Relaxed structures from a DFT study of SiCl4 adsorbed on Ru/Si-terminated CsCl-type RuSi(110) precovered with 12.3 O per nm²

They can include metastable forms and reference structures, such as a clean host or a free molecule. Learned potentials proposed many of the starting structures, and made any amorphous part.

A slab (Cl4O12Ru32Si33), relaxed in rev-vdW-DF2 with the first 32 atoms held:
81
Lattice="10.1525 0 0 -3.3842 9.5719 0 0 0 27.5" pbc="T T F"
Ru 0.846 1.196 6
Si 3.384 1.196 6
Ru 5.922 1.196 6
Si 8.46 1.196 6
Si 0 3.59 6
Ru 2.538 3.59 6
Si 5.076 3.59 6
Ru 7.614 3.59 6
Ru -0.846 5.982 6
Si 1.692 5.982 6
Ru 4.23 5.982 6
Si 6.768 5.982 6
Si -1.692 8.375 6
Ru 0.846 8.375 6
Si 3.384 8.375 6
Ru 5.922 8.375 6
Si 0 0 8.072
Ru 2.538 0 8.072
Si 5.076 0 8.072
Ru 7.614 0 8.072
Ru -0.846 2.393 8.072
Si 1.692 2.393 8.072
Ru 4.23 2.393 8.072
Si 6.768 2.393 8.072
Si -1.692 4.786 8.072
Ru 0.846 4.786 8.072
Si 3.384 4.786 8.072
Ru 5.922 4.786 8.072
Ru -2.538 7.179 8.072
Si 0 7.179 8.072
Ru 2.538 7.179 8.072
Si 5.076 7.179 8.072
Ru 0.823 1.184 10.011
Ru 2.518 3.58 10.015
Ru 4.206 5.97 10.008
Ru 5.902 8.365 10.016
Ru 5.917 1.125 10.082
Si 8.511 1.208 10.109
Ru 7.595 3.534 10.094
Si 0.048 3.591 10.104
Si 5.116 3.673 10.139
Ru -0.851 5.911 10.082
Si 1.742 5.993 10.106
Ru 0.827 8.319 10.092
Si 3.432 8.379 10.104
Si -1.653 8.46 10.141
Si 3.43 1.274 10.152
Si 6.817 6.061 10.151
Ru 2.593 0.208 12.049
Ru 5.971 5.003 12.048
Ru 7.73 0.093 12.103
Ru -0.719 2.484 12.105
Ru 4.276 2.639 12.074
Ru 0.962 4.88 12.099
Ru 2.669 7.268 12.103
Ru -2.494 7.423 12.077
Si 5.481 0.711 12.617
Si 7.183 3.11 12.628
Si -1.293 5.49 12.62
Si 0.414 7.878 12.614
O 0.887 3.122 13.14
O 4.272 7.905 13.143
O 9.324 0.75 13.168
O 2.558 5.534 13.162
O 1.274 9.101 13.547
O 6.32 1.955 13.555
Si 2.331 2.339 13.558
O 8.073 4.301 13.57
Si 3.83 4.501 13.566
O -0.437 6.723 13.551
Si 5.715 7.124 13.563
Si -2.939 9.288 13.568
O 1.625 0.85 14.13
O 5.009 5.633 14.14
O 3.034 3.441 14.658
O 6.419 8.225 14.662
Cl 2.501 7.363 16.18
Cl 5.015 0.991 16.584
Cl -0.695 8.18 16.627
Si 1.224 8.644 17.128
Cl 1.464 8.448 19.138

A slab (Cl4O12Ru32Si33), relaxed in rev-vdW-DF2 with the first 32 atoms held:
81
Lattice="10.1525 0 0 -3.3842 9.5719 0 0 0 27.5" pbc="T T F"
Ru 0.846 1.196 6
Si 3.384 1.196 6
Ru 5.922 1.196 6
Si 8.46 1.196 6
Si 0 3.59 6
Ru 2.538 3.59 6
Si 5.076 3.59 6
Ru 7.614 3.59 6
Ru -0.846 5.982 6
Si 1.692 5.982 6
Ru 4.23 5.982 6
Si 6.768 5.982 6
Si -1.692 8.375 6
Ru 0.846 8.375 6
Si 3.384 8.375 6
Ru 5.922 8.375 6
Si 0 0 8.072
Ru 2.538 0 8.072
Si 5.076 0 8.072
Ru 7.614 0 8.072
Ru -0.846 2.393 8.072
Si 1.692 2.393 8.072
Ru 4.23 2.393 8.072
Si 6.768 2.393 8.072
Si -1.692 4.786 8.072
Ru 0.846 4.786 8.072
Si 3.384 4.786 8.072
Ru 5.922 4.786 8.072
Ru -2.538 7.179 8.072
Si 0 7.179 8.072
Ru 2.538 7.179 8.072
Si 5.076 7.179 8.072
Ru 0.834 1.198 10.021
Ru 5.927 1.183 10.024
Ru 2.537 3.603 10.04
Ru -0.813 6.009 10.04
Ru 4.215 5.999 10.019
Ru 0.887 8.41 10.05
Ru 5.91 8.382 10.022
Si 8.484 1.159 10.131
Si 0.001 3.575 10.149
Ru 7.613 3.554 10.052
Si 1.717 5.962 10.113
Si 6.763 5.987 10.122
Si 3.422 8.375 10.096
Si 3.351 1.242 10.196
Si 5.023 3.568 10.21
Si -1.728 8.373 10.171
Ru 9.302 2.362 12.061
Ru 0.858 4.804 12.066
Ru 5.938 4.853 12.076
Ru 2.548 7.222 12.062
Ru -0.893 9.517 12.06
Ru 7.388 0.1 12.18
Ru 4.444 2.208 12.181
Ru 7.558 7.057 12.153
Si 1.427 9.371 12.29
Si 6.944 2.769 12.457
Si -0.33 6.871 12.764
O 4.109 7.936 12.948
O 0.851 2.996 13.039
O 9.184 0.563 13.107
O 2.55 5.444 13.074
Si 2.184 2.042 13.242
O 0.629 8.133 13.423
Si 3.955 4.636 13.463
Si -3.159 9.033 13.521
O 8.015 3.43 13.703
Si 8.1 5.123 13.755
O -0.42 5.562 13.899
O 1.468 0.629 13.987
O 3.284 3.121 14.045
Si 6.077 6.551 14.243
O 4.651 5.705 14.577
O 6.258 8.141 14.755
O 7.239 5.643 15.061
Cl 3.457 9.48 15.796
Cl 3.629 0.486 16.394
Cl 5.826 2.99 16.477
Si 5.531 1.02 16.893
Cl 5.84 0.678 18.873

A slab (Cl4O12Ru32Si33), relaxed in rev-vdW-DF2 with the first 32 atoms held:
81
Lattice="10.1525 0 0 -3.3842 9.5719 0 0 0 27.5" pbc="T T F"
Ru 0.846 1.196 6
Si 3.384 1.196 6
Ru 5.922 1.196 6
Si 8.46 1.196 6
Si 0 3.59 6
Ru 2.538 3.59 6
Si 5.076 3.59 6
Ru 7.614 3.59 6
Ru -0.846 5.982 6
Si 1.692 5.982 6
Ru 4.23 5.982 6
Si 6.768 5.982 6
Si -1.692 8.375 6
Ru 0.846 8.375 6
Si 3.384 8.375 6
Ru 5.922 8.375 6
Si 0 0 8.072
Ru 2.538 0 8.072
Si 5.076 0 8.072
Ru 7.614 0 8.072
Ru -0.846 2.393 8.072
Si 1.692 2.393 8.072
Ru 4.23 2.393 8.072
Si 6.768 2.393 8.072
Si -1.692 4.786 8.072
Ru 0.846 4.786 8.072
Si 3.384 4.786 8.072
Ru 5.922 4.786 8.072
Ru -2.538 7.179 8.072
Si 0 7.179 8.072
Ru 2.538 7.179 8.072
Si 5.076 7.179 8.072
Ru 0.822 1.184 10.009
Ru 2.518 3.579 10.014
Ru 4.206 5.97 10.008
Ru 5.903 8.364 10.016
Ru 5.919 1.125 10.082
Si 8.51 1.208 10.109
Ru 7.595 3.534 10.093
Si 0.047 3.591 10.104
Si 5.117 3.673 10.139
Ru -0.851 5.912 10.082
Si 1.741 5.993 10.107
Ru 0.827 8.32 10.093
Si 3.432 8.378 10.105
Si -1.653 8.459 10.14
Si 3.432 1.274 10.151
Si 6.817 6.061 10.152
Ru 2.589 0.215 12.046
Ru 5.973 5.001 12.048
Ru 7.731 0.091 12.104
Ru -0.717 2.481 12.105
Ru 4.275 2.64 12.072
Ru 0.963 4.874 12.101
Ru 2.67 7.266 12.104
Ru -2.491 7.425 12.078
Si 5.485 0.717 12.623
Si 7.185 3.107 12.627
Si -1.286 5.494 12.619
Si 0.424 7.898 12.62
O 0.887 3.116 13.144
O 4.272 7.902 13.145
O 9.325 0.749 13.17
O 2.559 5.527 13.157
O -0.443 6.745 13.545
O 6.328 1.953 13.562
Si 2.33 2.333 13.561
O 8.064 4.31 13.564
Si 3.832 4.497 13.568
Si 5.718 7.122 13.562
O 1.289 9.108 13.56
Si -2.94 9.285 13.572
O 1.625 0.844 14.141
O 5.013 5.628 14.135
O 3.04 3.431 14.658
O 6.413 8.225 14.664
Cl 2.391 7.113 16.143
Cl 0.042 4.748 16.233
Cl -0.778 7.944 16.718
Si 0.648 6.524 17.025
Cl 0.958 6.296 19.023

A slab (Cl4O12Ru32Si33), relaxed in rev-vdW-DF2 with the first 32 atoms held:
81
Lattice="10.1525 0 0 -3.3842 9.5719 0 0 0 27.5" pbc="T T F"
Ru 0.846 1.196 6
Si 3.384 1.196 6
Ru 5.922 1.196 6
Si 8.46 1.196 6
Si 0 3.59 6
Ru 2.538 3.59 6
Si 5.076 3.59 6
Ru 7.614 3.59 6
Ru -0.846 5.982 6
Si 1.692 5.982 6
Ru 4.23 5.982 6
Si 6.768 5.982 6
Si -1.692 8.375 6
Ru 0.846 8.375 6
Si 3.384 8.375 6
Ru 5.922 8.375 6
Si 0 0 8.072
Ru 2.538 0 8.072
Si 5.076 0 8.072
Ru 7.614 0 8.072
Ru -0.846 2.393 8.072
Si 1.692 2.393 8.072
Ru 4.23 2.393 8.072
Si 6.768 2.393 8.072
Si -1.692 4.786 8.072
Ru 0.846 4.786 8.072
Si 3.384 4.786 8.072
Ru 5.922 4.786 8.072
Ru -2.538 7.179 8.072
Si 0 7.179 8.072
Ru 2.538 7.179 8.072
Si 5.076 7.179 8.072
Ru 0.822 1.184 10.009
Ru 2.518 3.579 10.014
Ru 4.206 5.969 10.008
Ru 5.903 8.364 10.016
Ru 5.919 1.126 10.082
Si 8.51 1.208 10.109
Ru 7.596 3.534 10.093
Si 0.047 3.591 10.104
Si 5.117 3.673 10.139
Ru -0.85 5.912 10.082
Si 1.741 5.994 10.107
Ru 0.827 8.32 10.093
Si 3.432 8.379 10.105
Si -1.653 8.459 10.14
Si 3.433 1.275 10.15
Si 6.817 6.061 10.152
Ru 2.589 0.217 12.046
Ru 5.972 5.001 12.048
Ru 7.731 0.091 12.104
Ru -0.717 2.482 12.105
Ru 4.276 2.641 12.073
Ru 0.962 4.875 12.101
Ru 2.669 7.266 12.104
Ru -2.49 7.424 12.078
Si 5.485 0.718 12.622
Si 7.186 3.109 12.628
Si -1.286 5.494 12.619
Si 0.423 7.899 12.619
O 0.887 3.117 13.145
O 4.272 7.903 13.145
O 9.325 0.749 13.17
O 2.558 5.529 13.158
O -0.445 6.747 13.544
O 6.328 1.954 13.562
Si 2.33 2.334 13.561
O 8.066 4.31 13.567
Si 3.831 4.498 13.569
Si 5.718 7.123 13.561
O 1.287 9.11 13.559
Si -2.94 9.286 13.571
O 1.624 0.845 14.141
O 5.013 5.629 14.134
O 3.039 3.432 14.659
O 6.413 8.225 14.663
Cl 2.422 7.134 16.148
Cl 0.056 4.786 16.25
Cl -0.742 7.994 16.7
Si 0.671 6.565 17.028
Cl 0.968 6.355 19.029

A slab (Cl4O12Ru32Si33), relaxed in rev-vdW-DF2 with the first 32 atoms held:
81
Lattice="10.1525 0 0 -3.3842 9.5719 0 0 0 27.5" pbc="T T F"
Ru 0.846 1.196 6
Si 3.384 1.196 6
Ru 5.922 1.196 6
Si 8.46 1.196 6
Si 0 3.59 6
Ru 2.538 3.59 6
Si 5.076 3.59 6
Ru 7.614 3.59 6
Ru -0.846 5.982 6
Si 1.692 5.982 6
Ru 4.23 5.982 6
Si 6.768 5.982 6
Si -1.692 8.375 6
Ru 0.846 8.375 6
Si 3.384 8.375 6
Ru 5.922 8.375 6
Si 0 0 8.072
Ru 2.538 0 8.072
Si 5.076 0 8.072
Ru 7.614 0 8.072
Ru -0.846 2.393 8.072
Si 1.692 2.393 8.072
Ru 4.23 2.393 8.072
Si 6.768 2.393 8.072
Si -1.692 4.786 8.072
Ru 0.846 4.786 8.072
Si 3.384 4.786 8.072
Ru 5.922 4.786 8.072
Ru -2.538 7.179 8.072
Si 0 7.179 8.072
Ru 2.538 7.179 8.072
Si 5.076 7.179 8.072
Ru 0.85 1.218 10.015
Ru 2.541 3.618 10.008
Ru 4.235 6.003 10.015
Ru 5.926 8.404 10.009
Si 8.465 1.146 10.111
Ru 5.967 1.232 10.094
Si 0.013 3.544 10.104
Si 5.011 3.525 10.141
Ru 7.68 3.616 10.081
Si 1.698 5.931 10.107
Ru -0.801 6.018 10.094
Si -1.757 8.309 10.14
Si 3.398 8.33 10.105
Ru 0.911 8.402 10.082
Si 3.325 1.122 10.15
Si 6.71 5.91 10.152
Ru 4.036 2.275 12.044
Ru 7.427 7.06 12.047
Ru 9.261 2.249 12.105
Ru 0.806 4.633 12.104
Ru 5.71 4.658 12.078
Ru 2.492 7.039 12.101
Ru -1.063 9.446 12.076
Ru 4.189 9.422 12.107
Si 6.221 1.754 12.625
Si 7.929 4.159 12.618
Si -0.537 6.545 12.626
Si 1.157 8.95 12.625
O 0.744 2.908 13.142
O 4.125 7.694 13.141
O 9.168 0.533 13.178
O 2.41 5.314 13.155
O 7.003 2.97 13.546
O 5.397 0.521 13.571
Si 1.96 1.807 13.563
Si 3.806 4.46 13.569
O -1.37 5.308 13.561
Si 5.342 6.591 13.561
O 0.254 7.75 13.556
Si -2.967 9.246 13.568
O 3.134 2.969 14.134
O 6.512 7.757 14.136
O 1.16 0.773 14.661
O 4.533 5.569 14.663
Cl 9.051 2.953 16.225
Cl 1.009 5.522 16.159
Cl 7.929 6.047 16.778
Si -0.664 4.765 17.047
Cl -0.316 4.534 19.038

A slab (Cl4O12Ru32Si33), relaxed in rev-vdW-DF2 with the first 32 atoms held:
81
Lattice="10.1525 0 0 -3.3842 9.5719 0 0 0 27.5" pbc="T T F"
Ru 0.846 1.196 6
Si 3.384 1.196 6
Ru 5.922 1.196 6
Si 8.46 1.196 6
Si 0 3.59 6
Ru 2.538 3.59 6
Si 5.076 3.59 6
Ru 7.614 3.59 6
Ru -0.846 5.982 6
Si 1.692 5.982 6
Ru 4.23 5.982 6
Si 6.768 5.982 6
Si -1.692 8.375 6
Ru 0.846 8.375 6
Si 3.384 8.375 6
Ru 5.922 8.375 6
Si 0 0 8.072
Ru 2.538 0 8.072
Si 5.076 0 8.072
Ru 7.614 0 8.072
Ru -0.846 2.393 8.072
Si 1.692 2.393 8.072
Ru 4.23 2.393 8.072
Si 6.768 2.393 8.072
Si -1.692 4.786 8.072
Ru 0.846 4.786 8.072
Si 3.384 4.786 8.072
Ru 5.922 4.786 8.072
Ru -2.538 7.179 8.072
Si 0 7.179 8.072
Ru 2.538 7.179 8.072
Si 5.076 7.179 8.072
Ru 0.828 1.186 10.016
Ru 2.513 3.577 10.009
Ru 4.211 5.972 10.014
Ru 5.897 8.363 10.009
Ru 5.902 1.141 10.093
Si 8.508 1.2 10.104
Si 3.421 1.279 10.142
Ru 7.61 3.519 10.081
Si 0.05 3.601 10.107
Si 5.125 3.667 10.15
Ru -0.866 5.926 10.093
Si 1.741 5.985 10.102
Si 6.809 6.066 10.139
Ru 0.841 8.304 10.081
Si 3.434 8.388 10.108
Si -1.645 8.456 10.152
Ru 4.279 2.611 12.046
Ru -2.488 7.394 12.048
Ru 7.741 0.09 12.104
Ru 2.587 0.24 12.08
Ru -0.73 2.487 12.101
Ru 0.976 4.878 12.1
Ru 5.969 5.03 12.074
Ru 2.657 7.273 12.101
Si 5.491 0.719 12.624
Si 7.173 3.102 12.624
Si -1.281 5.495 12.622
Si 0.403 7.875 12.609
O 9.348 0.725 13.138
O 2.581 5.515 13.141
O 0.866 3.145 13.161
O 4.25 7.929 13.168
O 1.221 9.14 13.538
O 6.378 1.913 13.567
Si 2.136 2.109 13.568
O 8.019 4.34 13.559
Si 4.024 4.732 13.555
O -0.382 6.683 13.558
Si 5.525 6.896 13.564
Si -2.743 9.519 13.563
O 3.319 3.242 14.131
O 6.705 8.025 14.139
O 1.33 1.058 14.659
O 4.733 5.829 14.656
Cl 2.546 7.658 16.294
Cl 4.649 1.158 16.544
Cl -0.736 8.064 16.641
Si 1.092 8.795 17.16
Cl 1.299 8.718 19.183

A slab (Cl4O12Ru32Si33), relaxed in rev-vdW-DF2 with the first 32 atoms held:
81
Lattice="10.1525 0 0 -3.3842 9.5719 0 0 0 27.5" pbc="T T F"
Ru 0.846 1.196 6
Si 3.384 1.196 6
Ru 5.922 1.196 6
Si 8.46 1.196 6
Si 0 3.59 6
Ru 2.538 3.59 6
Si 5.076 3.59 6
Ru 7.614 3.59 6
Ru -0.846 5.982 6
Si 1.692 5.982 6
Ru 4.23 5.982 6
Si 6.768 5.982 6
Si -1.692 8.375 6
Ru 0.846 8.375 6
Si 3.384 8.375 6
Ru 5.922 8.375 6
Si 0 0 8.072
Ru 2.538 0 8.072
Si 5.076 0 8.072
Ru 7.614 0 8.072
Ru -0.846 2.393 8.072
Si 1.692 2.393 8.072
Ru 4.23 2.393 8.072
Si 6.768 2.393 8.072
Si -1.692 4.786 8.072
Ru 0.846 4.786 8.072
Si 3.384 4.786 8.072
Ru 5.922 4.786 8.072
Ru -2.538 7.179 8.072
Si 0 7.179 8.072
Ru 2.538 7.179 8.072
Si 5.076 7.179 8.072
Ru 0.839 1.205 10.023
Ru 5.918 1.165 10.038
Ru 2.528 3.595 10.017
Ru -0.836 5.986 10.037
Ru 4.214 5.998 10.022
Ru 5.915 8.384 10.048
Si 8.489 1.193 10.104
Si 0.048 3.588 10.121
Si 5.081 3.597 10.066
Ru 7.657 3.613 10.08
Ru 0.811 8.345 10.056
Si 3.402 8.351 10.105
Si 3.37 1.218 10.159
Si 1.707 5.947 10.185
Si 6.757 6.046 10.2
Si -1.748 8.386 10.196
Ru 7.589 0.033 12.081
Ru 2.545 0.06 12.072
Ru -0.848 2.404 12.079
Ru 4.25 2.369 12.115
Ru 5.902 4.816 12.076
Ru 2.459 7.271 12.096
Ru 0.576 4.943 12.225
Ru -2.332 7.053 12.189
Si 0.05 7.488 12.339
Si 8.264 4.621 12.508
O 4.021 4.319 12.678
Si 5.146 0.302 12.865
Si 6.691 2.387 12.903
O 9.286 0.609 13.072
O 0.819 3.065 13.061
O 4.191 7.816 13.057
Si -2.911 9.22 13.288
O 2.025 5.75 13.533
Si 5.394 6.749 13.533
Si 2.219 2.285 13.582
O 0.993 8.539 13.57
O 7.783 3.408 13.736
O 6.342 1.009 13.899
O 1.53 0.785 14.098
Si 3.31 4.853 14.063
O 6.575 7.864 14.136
O 2.739 3.447 14.734
O 4.476 5.856 14.691
Cl -0.815 7.313 16.078
Cl 2.48 7.645 16.52
Cl 3.908 0.765 16.587
Si 0.649 8.355 17.049
Cl 0.386 8.125 19.054

A slab (O12Ru32Si32), relaxed in rev-vdW-DF2 with the first 32 atoms held:
76
Lattice="10.1525 0 0 -3.3842 9.5719 0 0 0 27.5" pbc="T T F"
Ru 0.846 1.196 6
Si 3.384 1.196 6
Ru 5.922 1.196 6
Si 8.46 1.196 6
Si 0 3.59 6
Ru 2.538 3.59 6
Si 5.076 3.59 6
Ru 7.614 3.59 6
Ru -0.846 5.982 6
Si 1.692 5.982 6
Ru 4.23 5.982 6
Si 6.768 5.982 6
Si -1.692 8.375 6
Ru 0.846 8.375 6
Si 3.384 8.375 6
Ru 5.922 8.375 6
Si 0 0 8.072
Ru 2.538 0 8.072
Si 5.076 0 8.072
Ru 7.614 0 8.072
Ru -0.846 2.393 8.072
Si 1.692 2.393 8.072
Ru 4.23 2.393 8.072
Si 6.768 2.393 8.072
Si -1.692 4.786 8.072
Ru 0.846 4.786 8.072
Si 3.384 4.786 8.072
Ru 5.922 4.786 8.072
Ru -2.538 7.179 8.072
Si 0 7.179 8.072
Ru 2.538 7.179 8.072
Si 5.076 7.179 8.072
Ru 0.84 1.205 10.02
Ru 5.923 1.17 10.034
Ru 2.53 3.594 10.018
Ru -0.836 5.984 10.036
Ru 4.213 6 10.024
Ru 5.915 8.386 10.047
Si 8.488 1.193 10.104
Si 0.05 3.587 10.12
Si 5.078 3.595 10.069
Ru 7.657 3.616 10.079
Ru 0.812 8.346 10.056
Si 3.399 8.351 10.106
Si 3.371 1.215 10.156
Si 1.705 5.947 10.186
Si 6.755 6.047 10.2
Si -1.748 8.379 10.197
Ru 7.587 0.031 12.083
Ru 2.541 0.055 12.068
Ru 4.251 2.349 12.12
Ru -0.846 2.398 12.075
Ru 5.896 4.818 12.072
Ru 2.454 7.273 12.101
Ru 0.573 4.936 12.224
Ru -2.332 7.045 12.191
Si 0.042 7.481 12.359
Si 8.25 4.598 12.494
O 4.034 4.3 12.693
Si 5.111 0.261 12.896
Si 6.66 2.331 12.899
O 9.289 0.606 13.071
O 0.819 3.057 13.06
O 4.19 7.816 13.056
Si -2.909 9.215 13.292
O 2.029 5.74 13.524
Si 5.388 6.747 13.539
Si 2.217 2.278 13.588
O 0.977 8.488 13.609
O 7.729 3.386 13.713
O 6.323 0.959 13.912
O 1.531 0.779 14.11
Si 3.311 4.846 14.066
O 6.574 7.859 14.137
O 2.733 3.442 14.736
O 4.464 5.859 14.695
